{"formula": "clean GaAs(110) surface", "case": "surface As atom (bonded to 3 Ga, and to Pt of the adsorbate; 0.2 Å below the adsorbate-free surface's top heavy atom) beside intact adsorbed Pt(MeCp)Me3, surface coverage 0.74 nm⁻²", "xc": "r2SCAN+rVV10", "remark": "partly dissociated, with a bond stretched by over 18%", "minimum As–Ga bond length [Å]": 2.42, "largest bond length d(As–Ga) [Å]": 2.50, "As–Pt(ads) bond length [Å]": 2.56}